Calculated properties

With HSE06 hybrid DFT, we obtain for Ga on Mg's site next to Li on Mg's site in MgO in Fm-3m (charge +1, spin 1/2, about Cs symmetry, nucleus: Mg with 6 O at 2.00 to 2.22 Å, 2.22 Å from the atom with the most spin) (remark: HSE06, which gave the structure, may spread the hole too far; the isotropic part lacks core polarization) a ²⁵Mg principal hyperfine coupling constant of smallest magnitude of 5.03 MHz, an intermediate-magnitude principal value of the ²⁵Mg hyperfine tensor of 6.91 MHz and a ²⁵Mg HFC principal component A_ii (largest in magnitude) of 6.91 MHz.
Calculations on the Ta-Mg pair (TaHf–MgHf) in monoclinic HfO₂ in #14 (charge -2, spin 1/2, about C1 symmetry, nucleus: Mg with 6 O at 2.04 to 2.26 Å, part of the defect, 3.15 Å from the atom with the most spin) with HSE06 hybrid DFT (remark: the isotropic part lacks core polarization) yield a ²⁵Mg principal hyperfine coupling constant of smallest magnitude of -1.07 MHz, an intermediate-magnitude principal value of the ²⁵Mg hyperfine tensor of -1.08 MHz and a ²⁵Mg HFC principal component A_ii (largest in magnitude) of -1.50 MHz.
With HSE06 hybrid DFT, we obtain for Mg on Al's site next to Mg on Al's site in alpha-Al2O3 in R-3c (charge -1, spin 1/2, about C1 symmetry, nucleus: Mg with 6 O at 1.91 to 2.29 Å, part of the defect, 2.29 Å from the atom with the most spin) (remark: the isotropic part lacks core polarization) a ²⁵Mg principal hyperfine coupling constant of smallest magnitude of 1.48 MHz, an intermediate-magnitude principal value of the ²⁵Mg hyperfine tensor of 2.82 MHz and a ²⁵Mg HFC principal component A_ii (largest in magnitude) of 2.84 MHz.